Formula, Symmetry, Method, Result
InMgCsCl₆, P312, r²SCAN+rVV10, ΔE_hull 28 meV per atom; atomization energy per atom 3.39 eV per atom; theoretical density 2.83 g/cm3
Fe3Sb4O6F6, R3m, r²SCAN+U shifted to the HSE06 gap, calculated optical absorption onset relative to E_g 1.59 eV; direct absorption edge (α = 10 μm⁻¹) 4.81 eV; α_dir(589 nm) 0.023 per μm; maximum theoretical PV efficiency for a 0.5-micrometer-thick absorber (direct absorption only) 2.3 %
Pd₂YEu, Amm2, DFT (r2SCAN), average volume per atom 23.5 Å³/atom
Ni2InSeS2, Cc, r²SCAN shifted to the HSE06 gap, calculated optical absorption onset relative to E_g 0.13 eV; direct absorption edge (α = 10 μm⁻¹) 1.61 eV; α_dir(589 nm) 63 per μm; maximum theoretical PV efficiency for a 0.5-micrometer-thick absorber (direct absorption only) 28.6 %